Compound; Space group; Case; measured; Theory; Remark; E_vac − E_CBM [eV]
(010)-oriented monoclinic Ge2SbScTe5 surface; Cm, monoclinic; d_slab = 11.9 Å; -; DFT-HSE06; -; 3.77
Sb4S3Se3; Pmc21; sheet, 2 layers; -; PBE+D3(BJ); doubtful; 4.23
CdCl2-type nickel dichloride; -; sheet, 2L; -; PBE+D3(BJ); -; 5.43
(11-20)-oriented rhombohedral AlBiO3 surface; R-3, rhombohedral; d_slab = 7.6 Å; -; PBE+D3(BJ); -; 3.46
SrHBr; P4/nmm; (100) surface, 10.5 Å film; -; HSE06@PBE; -; 1.27
(11-20)-oriented rhombohedral CGeSn2 surface; R3m, rhombohedral; d_slab = 3.9 Å; -; DFT (LDA); -; 4.20
(11-20)-oriented wurtzite aluminium phosphide surface; -; d_slab = 9.7 Å; -; PBEsol+D3(BJ); -; 3.83
6H-cadmium(II) iodide; P-3m1, trigonal; sheet, thickness 1 layer; -; revPBE+D3(BJ); -; 3.52
(11-20)-oriented trigonal AlAsGaSb surface; P3m1, trigonal; d_slab = 8.4 Å; -; HSE06@PBE; -; 3.71
(10-10)-oriented wurtzite aluminium nitride surface; P6_3mc, hexagonal; d_slab = 8.1 Å; AlN (P63mc): electron affinity = 1.9 eV; HSE06@PBE; -; 2.77
(11-20)-oriented trigonal Al3As2Sb surface; P3m1, trigonal; d_slab = 6.3 Å; -; WC; -; 4.89
Ga3AlIn2N6; P31m; (10-10) surface, 14.8 Å film; -; DFT-PBEsol; -; 4.25
(001)-oriented rutile-type zirconium oxide surface; -; d_slab = 9.7 Å; ZrO2 (phase not stated): electron affinity = 2.07 eV; RPBE; -; 2.00
Pt2S2SeTe; Cm; (010) surface, 3.8 Å film; -; DFT-PBE; -; 4.32
α-quartz GeO2; P3221; (0001) surface, 9.6 Å film; -; DFT-r2SCAN; -; 4.80
SnGe; F-43m; (110) surface, 11.0 Å film, hydrogen-capped; -; DFT (LDA); -; 4.41